Computed values

amorphous In-Ga-Zn oxide (In:Ga:Zn = 1:2:1), O atom (bonded to 3 Ga; 3.81 Å from the defect) at an O vacancy holding two H (charge 0; as two H on metals; the missing O was bonded to 1 In, 2 Ga and 1 Zn; nearest metals Zn at 1.9 Å, Ga at 2.0 Å, In at 2.2 Å, Ga at 3.0 Å and Ga at 3.2 Å) by r²SCAN (remark: not checked against measurements; a learned potential made the glass; includes a lasting rearrangement of the glass; with the core hole its sign may differ) → initial-state oxygen 1s core-electron binding energy minus its mean value in the film without defects 0.23 eV, initial-state oxygen 1s core-electron binding energy minus that of the same atom without the defect 0.04 eV
amorphous multicomponent oxide with In, Ga and Zn cations in a mole ratio of 1:3:6, O atom (bonded to 1 In and 2 Zn; 2.76 Å from the defect) at interstitial H (charge +1; as a hydroxyl; nearest metals Ga at 2.3 Å, Zn at 2.5 Å, In at 2.6 Å, In at 2.9 Å and Ga at 2.9 Å) by r²SCAN (remark: not checked against measurements; a learned potential made the glass; without the cell's charged background, about 0.2 eV higher per unit of positive charge; with the core hole its sign may differ) → initial-state oxygen 1s core-electron binding energy minus its mean value in the film without defects -0.50 eV, initial-state oxygen 1s core-electron binding energy minus that of the same atom without the defect 0.11 eV
amorphous multicomponent oxide with In, Ga and Zn cations in a mole ratio of 5:1:3, O atom (bonded to 3 In; 1.51 Å from the defect) at interstitial H (charge -1; as a hydroxyl; nearest metals Zn at 2.4 Å, In at 2.6 Å, In at 2.7 Å, In at 2.7 Å and In at 2.8 Å) by r²SCAN (remark: not checked against measurements; a learned potential made the glass; it may ionize in a larger cell; metals trap two of the electrons, and in HSE06 such forms are almost never as stable as charge +1; without the cell's charged background, about 0.2 eV higher per unit of positive charge; with the core hole its sign may differ) → initial-state oxygen 1s core-electron binding energy minus its mean value in the film without defects -0.13 eV, initial-state oxygen 1s core-electron binding energy minus that of the same atom without the defect 0.40 eV
amorphous multicomponent oxide with In, Ga and Zn cations in a mole ratio of 3:1:1, O atom (of a hydroxyl; neighbours Zn at 2.11 Å (which has 4 O), In at 2.26 Å (6 O), In at 2.28 Å (5 O); H at 0.977 Å; 0.98 Å from the defect) at interstitial H (charge +1; as a hydroxyl; nearest metals In at 2.6 Å, In at 2.7 Å, Zn at 2.9 Å, In at 2.9 Å and In at 3.1 Å) by r²SCAN (remark: not checked against measurements; a learned potential made the glass; without the cell's charged background, about 0.2 eV higher per unit of positive charge; with the core hole its sign may differ) → initial-state oxygen 1s core-electron binding energy minus its mean value in the film without defects 1.14 eV, initial-state oxygen 1s core-electron binding energy minus that of the same atom without the defect 1.44 eV
a-InGaZnO4, O atom (bonded to 2 Ga and 1 Zn; 2.93 Å from the defect) at interstitial H (charge -1; as H on metal; nearest metals Ga at 1.6 Å, Zn at 2.0 Å, Ga at 2.8 Å, In at 3.0 Å and Ga at 3.3 Å) by r²SCAN (remark: not checked against measurements; a learned potential made the glass; usually not the lowest form at this charge; includes a lasting rearrangement of the glass; without the cell's charged background, about 0.2 eV higher per unit of positive charge; with the core hole its sign may differ) → initial-state oxygen 1s core-electron binding energy minus its mean value in the film without defects -0.41 eV, initial-state oxygen 1s core-electron binding energy minus that of the same atom without the defect -0.19 eV
amorphous multicomponent oxide with In, Ga and Zn cations in a mole ratio of 1:4:1, O atom (bonded to 3 Ga; 2.33 Å from the defect) at interstitial H (charge +1; as a hydroxyl; nearest metals Ga at 2.5 Å, In at 2.7 Å, Ga at 2.8 Å, In at 3.1 Å and Ga at 3.2 Å) by r²SCAN (remark: not checked against measurements; a learned potential made the glass; without the cell's charged background, about 0.2 eV higher per unit of positive charge; with the core hole its sign may differ) → initial-state oxygen 1s core-electron binding energy minus its mean value in the film without defects 0.11 eV, initial-state oxygen 1s core-electron binding energy minus that of the same atom without the defect 0.45 eV
a-Ga-Zn-O (cation ratio Ga:Zn = 5:1), O atom (of a hydroxyl; neighbours Ga at 1.89 Å (which has 5 O), Ga at 1.94 Å (3 O); H at 0.970 Å; 0.97 Å from the defect) at interstitial H (charge -1; as a hydroxyl; nearest metals Ga at 2.4 Å, Ga at 2.4 Å, Zn at 2.9 Å, Ga at 2.9 Å and Ga at 3.3 Å) by r²SCAN (remark: not checked against measurements; a learned potential made the glass; metals trap two of the electrons, and in HSE06 such forms are almost never as stable as charge +1; without the cell's charged background, about 0.2 eV higher per unit of positive charge; with the core hole its sign may differ) → initial-state oxygen 1s core-electron binding energy minus its mean value in the film without defects 0.97 eV, initial-state oxygen 1s core-electron binding energy minus that of the same atom without the defect 2.05 eV
amorphous In-Zn oxide (In:Zn = 1:1), O atom (bonded to 3 In and 1 Zn; 3.94 Å from the defect) at an O vacancy (charge +2; the missing O was bonded to 2 In and 2 Zn; nearest metals Zn at 2.3 Å, In at 2.5 Å, In at 2.7 Å, Zn at 3.1 Å and Zn at 3.2 Å) by r²SCAN (remark: not checked against measurements; a learned potential made the glass; without the cell's charged background, about 0.2 eV higher per unit of positive charge; with the core hole its sign may differ) → initial-state oxygen 1s core-electron binding energy minus its mean value in the film without defects -0.32 eV, initial-state oxygen 1s core-electron binding energy minus that of the same atom without the defect 0.04 eV
a-In-Zn-O (cation ratio In:Zn = 1:5), O atom (bonded to 1 In and 3 Zn; 3.04 Å from the defect) at an O vacancy holding one H (charge -1; as H on metal; the missing O was bonded to 1 In and 3 Zn; nearest metals Zn at 1.8 Å, Zn at 2.2 Å, In at 2.3 Å, Zn at 2.5 Å and Zn at 3.1 Å) by r²SCAN (remark: not checked against measurements; a learned potential made the glass; it may ionize in a larger cell; metals trap two of the electrons, and in HSE06 such forms are almost never as stable as charge +1; without the cell's charged background, about 0.2 eV higher per unit of positive charge; with the core hole its sign may differ) → initial-state oxygen 1s core-electron binding energy minus its mean value in the film without defects 0.07 eV, initial-state oxygen 1s core-electron binding energy minus that of the same atom without the defect -0.17 eV
amorphous multicomponent oxide with In, Ga and Zn cations in a mole ratio of 3:2:1, O atom (bonded to 2 In, 1 Ga and 1 Zn; 3.28 Å from the defect) at an O vacancy (charge +2; the missing O was bonded to 2 In and 2 Ga; nearest metals In at 2.2 Å, Ga at 2.2 Å, Ga at 2.3 Å, In at 2.4 Å and In at 3.0 Å) by r²SCAN (remark: not checked against measurements; a learned potential made the glass; includes a lasting rearrangement of the glass; without the cell's charged background, about 0.2 eV higher per unit of positive charge; with the core hole its sign may differ) → initial-state oxygen 1s core-electron binding energy minus its mean value in the film without defects 0.26 eV, initial-state oxygen 1s core-electron binding energy minus that of the same atom without the defect -0.14 eV
a-Ga-Zn-O (cation ratio Ga:Zn = 1:5), O atom (bonded to 1 Ga and 2 Zn; 3.58 Å from the defect) at interstitial H (charge -1; as a hydroxyl; nearest metals Ga at 2.4 Å, Zn at 2.5 Å, Zn at 2.5 Å, Zn at 2.6 Å and Zn at 3.0 Å) by r²SCAN (remark: not checked against measurements; a learned potential made the glass; it may ionize in a larger cell; metals trap two of the electrons, and in HSE06 such forms are almost never as stable as charge +1; includes a lasting rearrangement of the glass; without the cell's charged background, about 0.2 eV higher per unit of positive charge; with the core hole its sign may differ) → initial-state oxygen 1s core-electron binding energy minus its mean value in the film without defects -0.36 eV, initial-state oxygen 1s core-electron binding energy minus that of the same atom without the defect -0.09 eV
amorphous multicomponent oxide with In, Ga and Zn cations in a mole ratio of 4:2:3, O atom (bonded to 3 In; 2.68 Å from the defect) at interstitial H (charge -1; as H on metal; nearest metals Zn at 1.6 Å, Zn at 2.0 Å, Ga at 2.5 Å, In at 3.2 Å and In at 3.2 Å) by r²SCAN (remark: not checked against measurements; a learned potential made the glass; usually not the lowest form at this charge; without the cell's charged background, about 0.2 eV higher per unit of positive charge; with the core hole its sign may differ) → initial-state oxygen 1s core-electron binding energy minus its mean value in the film without defects -0.12 eV, initial-state oxygen 1s core-electron binding energy minus that of the same atom without the defect -0.04 eV
amorphous multicomponent oxide with In, Ga and Zn cations in a mole ratio of 2:1:1, O atom (bonded to 2 In and 1 Ga; 3.47 Å from the defect) at an O vacancy holding one H (charge -1; as H on metal; the missing O was bonded to 3 In and 1 Zn; nearest metals Zn at 1.9 Å, In at 2.2 Å, In at 2.2 Å, In at 2.8 Å and Zn at 3.5 Å) by r²SCAN (remark: not checked against measurements; a learned potential made the glass; it may ionize in a larger cell; metals trap two of the electrons, and in HSE06 such forms are almost never as stable as charge +1; without the cell's charged background, about 0.2 eV higher per unit of positive charge; with the core hole its sign may differ) → initial-state oxygen 1s core-electron binding energy minus its mean value in the film without defects -0.31 eV, initial-state oxygen 1s core-electron binding energy minus that of the same atom without the defect -0.18 eV
amorphous In-Ga-Zn oxide (In:Ga:Zn = 5:1:6), O atom (bonded to 1 In, 1 Ga and 2 Zn; 2.83 Å from the defect) at interstitial H (charge -1; as a hydroxyl; nearest metals Zn at 2.4 Å, Zn at 2.5 Å, Zn at 2.5 Å, Ga at 2.7 Å and In at 2.8 Å) by r²SCAN (remark: not checked against measurements; a learned potential made the glass; it may ionize in a larger cell; metals trap two of the electrons, and in HSE06 such forms are almost never as stable as charge +1; includes a lasting rearrangement of the glass; without the cell's charged background, about 0.2 eV higher per unit of positive charge; with the core hole its sign may differ) → initial-state oxygen 1s core-electron binding energy minus its mean value in the film without defects 0.28 eV, initial-state oxygen 1s core-electron binding energy minus that of the same atom without the defect 0.09 eV
amorphous multicomponent oxide with In, Ga and Zn cations in a mole ratio of 1:1:4, O atom (bonded to 1 In and 3 Zn; 2.77 Å from the defect) at an O vacancy holding one H (charge +1; as H on metal; the missing O was bonded to 1 Ga and 3 Zn; nearest metals Ga at 1.7 Å, Zn at 1.9 Å, Zn at 2.5 Å, Zn at 2.6 Å and Zn at 3.2 Å) by r²SCAN (remark: not checked against measurements; a learned potential made the glass; includes a lasting rearrangement of the glass; without the cell's charged background, about 0.2 eV higher per unit of positive charge; with the core hole its sign may differ) → initial-state oxygen 1s core-electron binding energy minus its mean value in the film without defects 0.24 eV, initial-state oxygen 1s core-electron binding energy minus that of the same atom without the defect 0.46 eV
amorphous In-Ga oxide (In:Ga = 3:1), O atom (bonded to 2 In and 1 Ga; to 3 In and 1 Ga without the defect; 2.84 Å from the defect) at interstitial H (charge +1; as a hydroxyl; nearest metals In at 2.7 Å, In at 2.8 Å, In at 2.8 Å, In at 3.0 Å and In at 3.0 Å) by r²SCAN (remark: not checked against measurements; a learned potential made the glass; includes a lasting rearrangement of the glass; without the cell's charged background, about 0.2 eV higher per unit of positive charge; with the core hole its sign may differ) → initial-state oxygen 1s core-electron binding energy minus its mean value in the film without defects -0.18 eV, initial-state oxygen 1s core-electron binding energy minus that of the same atom without the defect -0.77 eV
amorphous Ga-Zn oxide (Ga:Zn = 1:2), O atom (bonded to 1 Ga and 3 Zn; 3.08 Å from the defect) at interstitial H (charge -1; as H on metal; nearest metals Zn at 1.6 Å, Zn at 1.8 Å, Zn at 2.8 Å, Zn at 3.2 Å and Ga at 3.3 Å) by r²SCAN (remark: not checked against measurements; a learned potential made the glass; usually not the lowest form at this charge; includes a lasting rearrangement of the glass; without the cell's charged background, about 0.2 eV higher per unit of positive charge; with the core hole its sign may differ) → initial-state oxygen 1s core-electron binding energy minus its mean value in the film without defects -0.26 eV, initial-state oxygen 1s core-electron binding energy minus that of the same atom without the defect 0.10 eV
a-In-Ga-O (cation ratio In:Ga = 1:1), O atom (bonded to 1 In and 3 Ga; to 1 In and 2 Ga without the defect; 3.07 Å from the defect) at an O vacancy (charge +2; the missing O was bonded to 1 In and 2 Ga; nearest metals Ga at 1.8 Å, In at 2.3 Å, Ga at 2.7 Å, Ga at 2.8 Å and In at 3.2 Å) by r²SCAN (remark: not checked against measurements; a learned potential made the glass; includes a lasting rearrangement of the glass; without the cell's charged background, about 0.2 eV higher per unit of positive charge; with the core hole its sign may differ) → initial-state oxygen 1s core-electron binding energy minus its mean value in the film without defects 0.20 eV, initial-state oxygen 1s core-electron binding energy minus that of the same atom without the defect 0.03 eV
a-In-Ga-O (cation ratio In:Ga = 2:1), O atom (bonded to 3 In; 2.82 Å from the defect) at interstitial H (charge -1; as a hydroxyl; nearest metals Ga at 2.4 Å, In at 2.7 Å, In at 2.8 Å, In at 2.8 Å and In at 3.2 Å) by r²SCAN (remark: not checked against measurements; a learned potential made the glass; it may ionize in a larger cell; metals trap two of the electrons, and in HSE06 such forms are almost never as stable as charge +1; without the cell's charged background, about 0.2 eV higher per unit of positive charge; with the core hole its sign may differ) → initial-state oxygen 1s core-electron binding energy minus its mean value in the film without defects -0.42 eV, initial-state oxygen 1s core-electron binding energy minus that of the same atom without the defect 0.18 eV
amorphous In-Ga-Zn oxide (In:Ga:Zn = 2:3:1), O atom (bonded to 1 In and 2 Ga; 2.86 Å from the defect) at interstitial H (charge -1; as a hydroxyl; nearest metals Ga at 2.5 Å, Ga at 2.6 Å, Ga at 2.6 Å, In at 2.9 Å and In at 2.9 Å) by r²SCAN (remark: not checked against measurements; a learned potential made the glass; it may ionize in a larger cell; metals trap two of the electrons, and in HSE06 such forms are almost never as stable as charge +1; without the cell's charged background, about 0.2 eV higher per unit of positive charge; with the core hole its sign may differ) → initial-state oxygen 1s core-electron binding energy minus its mean value in the film without defects -0.15 eV, initial-state oxygen 1s core-electron binding energy minus that of the same atom without the defect -0.42 eV
amorphous In-Ga oxide (In:Ga = 1:5), O atom (bonded to 2 In and 2 Ga; 3.90 Å from the defect) at interstitial H (charge +1; as a hydroxyl; nearest metals In at 2.4 Å, Ga at 2.5 Å, In at 2.6 Å, Ga at 3.0 Å and Ga at 3.4 Å) by r²SCAN (remark: not checked against measurements; a learned potential made the glass; without the cell's charged background, about 0.2 eV higher per unit of positive charge; with the core hole its sign may differ) → initial-state oxygen 1s core-electron binding energy minus its mean value in the film without defects 0.48 eV, initial-state oxygen 1s core-electron binding energy minus that of the same atom without the defect 0.30 eV
amorphous In2O3, O atom (bonded to 3 In; 3.05 Å from the defect) at an O vacancy holding one H (charge +1; as H on metal; the missing O was bonded to 3 In; nearest metals In at 2.0 Å, In at 2.2 Å, In at 2.5 Å, In at 3.2 Å and In at 3.7 Å) by r²SCAN (remark: not checked against measurements; a learned potential made the glass; without the cell's charged background, about 0.2 eV higher per unit of positive charge; with the core hole its sign may differ) → initial-state oxygen 1s core-electron binding energy minus its mean value in the film without defects 0.15 eV, initial-state oxygen 1s core-electron binding energy minus that of the same atom without the defect 0.11 eV
a-Ga-Zn-O (cation ratio Ga:Zn = 1:1), O atom (bonded to 3 Ga; 2.86 Å from the defect) at an O vacancy holding one H (charge +1; as H on metal; the missing O was bonded to 3 Ga; nearest metals Ga at 1.7 Å, Ga at 2.0 Å, Ga at 2.7 Å, Zn at 3.2 Å and Zn at 3.2 Å) by r²SCAN (remark: not checked against measurements; a learned potential made the glass; without the cell's charged background, about 0.2 eV higher per unit of positive charge; with the core hole its sign may differ) → initial-state oxygen 1s core-electron binding energy minus its mean value in the film without defects 0.22 eV, initial-state oxygen 1s core-electron binding energy minus that of the same atom without the defect 0.10 eV
a-In-Zn-O (cation ratio In:Zn = 5:1), O atom (bonded to 2 In and 2 Zn; 3.98 Å from the defect) at interstitial H (charge +1; as a hydroxyl; nearest metals In at 2.6 Å, In at 2.7 Å, In at 2.9 Å, In at 3.0 Å and In at 3.2 Å) by r²SCAN (remark: not checked against measurements; a learned potential made the glass; without the cell's charged background, about 0.2 eV higher per unit of positive charge; with the core hole its sign may differ) → initial-state oxygen 1s core-electron binding energy minus its mean value in the film without defects -0.04 eV, initial-state oxygen 1s core-electron binding energy minus that of the same atom without the defect 0.24 eV
a-Ga2O3, O atom (bonded to 3 Ga; to 4 Ga without the defect; 3.61 Å from the defect) at interstitial H (charge +1; as a hydroxyl; nearest metals Ga at 2.4 Å, Ga at 2.6 Å, Ga at 2.6 Å, Ga at 3.1 Å and Ga at 3.4 Å) by r²SCAN (remark: not checked against measurements; a learned potential made the glass; includes a lasting rearrangement of the glass; without the cell's charged background, about 0.2 eV higher per unit of positive charge; with the core hole its sign may differ) → initial-state oxygen 1s core-electron binding energy minus its mean value in the film without defects 0.19 eV, initial-state oxygen 1s core-electron binding energy minus that of the same atom without the defect -0.42 eV
a-Ga-Zn-O (cation ratio Ga:Zn = 2:1), O atom (bonded to 2 Ga and 1 Zn; 3.00 Å from the defect) at interstitial H (charge -1; as a hydroxyl; nearest metals Ga at 2.5 Å, Ga at 2.5 Å, Zn at 2.6 Å, Zn at 2.7 Å and Ga at 3.1 Å) by r²SCAN (remark: not checked against measurements; a learned potential made the glass; metals trap two of the electrons, and in HSE06 such forms are almost never as stable as charge +1; includes a lasting rearrangement of the glass; without the cell's charged background, about 0.2 eV higher per unit of positive charge; with the core hole its sign may differ) → initial-state oxygen 1s core-electron binding energy minus its mean value in the film without defects -0.10 eV, initial-state oxygen 1s core-electron binding energy minus that of the same atom without the defect -0.31 eV
a-In-Zn-O (cation ratio In:Zn = 1:3), O atom (bonded to 1 In and 3 Zn; 3.39 Å from the defect) at an O vacancy holding one H (charge -1; as H on metal; the missing O was bonded to 1 In and 3 Zn; nearest metals Zn at 2.0 Å, Zn at 2.1 Å, Zn at 2.4 Å, In at 2.5 Å and Zn at 3.1 Å) by r²SCAN (remark: not checked against measurements; a learned potential made the glass; it may ionize in a larger cell; metals trap two of the electrons, and in HSE06 such forms are almost never as stable as charge +1; includes a lasting rearrangement of the glass; without the cell's charged background, about 0.2 eV higher per unit of positive charge; with the core hole its sign may differ) → initial-state oxygen 1s core-electron binding energy minus its mean value in the film without defects 0.20 eV, initial-state oxygen 1s core-electron binding energy minus that of the same atom without the defect 0.16 eV
a-In-Zn-O (cation ratio In:Zn = 2:1), O atom (bonded to 4 In; 2.85 Å from the defect) at interstitial H (charge -1; as a hydroxyl; nearest metals In at 2.6 Å, Zn at 2.7 Å, In at 2.7 Å, In at 2.7 Å and Zn at 2.8 Å) by r²SCAN (remark: not checked against measurements; a learned potential made the glass; it may ionize in a larger cell; metals trap two of the electrons, and in HSE06 such forms are almost never as stable as charge +1; without the cell's charged background, about 0.2 eV higher per unit of positive charge; with the core hole its sign may differ) → initial-state oxygen 1s core-electron binding energy minus its mean value in the film without defects -0.32 eV, initial-state oxygen 1s core-electron binding energy minus that of the same atom without the defect -0.20 eV
a-In-Ga-O (cation ratio In:Ga = 1:2), O atom (bonded to 2 In and 2 Ga; 3.81 Å from the defect) at an O vacancy (charge +2; the missing O was bonded to 4 In; nearest metals In at 2.0 Å, In at 2.2 Å, In at 2.5 Å, Ga at 3.2 Å and In at 3.5 Å) by r²SCAN (remark: not checked against measurements; a learned potential made the glass; includes a lasting rearrangement of the glass; without the cell's charged background, about 0.2 eV higher per unit of positive charge; with the core hole its sign may differ) → initial-state oxygen 1s core-electron binding energy minus its mean value in the film without defects 0.49 eV, initial-state oxygen 1s core-electron binding energy minus that of the same atom without the defect -0.16 eV
amorphous multicomponent oxide with In, Ga and Zn cations in a mole ratio of 2:1:3, O atom (bonded to 1 In, 1 Ga and 1 Zn; 3.28 Å from the defect) at an O vacancy holding one H (charge +1; as H on metal; the missing O was bonded to 1 In and 2 Zn; nearest metals Zn at 2.0 Å, Zn at 2.2 Å, In at 2.5 Å, Zn at 3.0 Å and In at 3.1 Å) by r²SCAN (remark: not checked against measurements; a learned potential made the glass; without the cell's charged background, about 0.2 eV higher per unit of positive charge; with the core hole its sign may differ) → initial-state oxygen 1s core-electron binding energy minus its mean value in the film without defects -0.63 eV, initial-state oxygen 1s core-electron binding energy minus that of the same atom without the defect -0.40 eV
amorphous multicomponent oxide with In, Ga and Zn cations in a mole ratio of 1:3:2, O atom (bonded to 2 In and 1 Ga; 2.20 Å from the defect) at interstitial H (charge -1; as a hydroxyl; nearest metals Ga at 2.4 Å, Zn at 2.7 Å, Ga at 2.9 Å, In at 3.1 Å and In at 3.2 Å) by r²SCAN (remark: not checked against measurements; a learned potential made the glass; metals trap two of the electrons, and in HSE06 such forms are almost never as stable as charge +1; includes a lasting rearrangement of the glass; without the cell's charged background, about 0.2 eV higher per unit of positive charge; with the core hole its sign may differ) → initial-state oxygen 1s core-electron binding energy minus its mean value in the film without defects 0.23 eV, initial-state oxygen 1s core-electron binding energy minus that of the same atom without the defect 0.17 eV
amorphous multicomponent oxide with In, Ga and Zn cations in a mole ratio of 3:1:2, O atom (bonded to 2 In and 2 Zn; 3.45 Å from the defect) at an O vacancy (charge 0; the missing O was bonded to 1 In, 1 Ga and 2 Zn; nearest metals Ga at 1.7 Å, Zn at 1.8 Å, Zn at 1.9 Å, In at 2.6 Å and Ga at 3.3 Å) by r²SCAN (remark: not checked against measurements; a learned potential made the glass; with the core hole its sign may differ) → initial-state oxygen 1s core-electron binding energy minus its mean value in the film without defects 0.55 eV, initial-state oxygen 1s core-electron binding energy minus that of the same atom without the defect -0.12 eV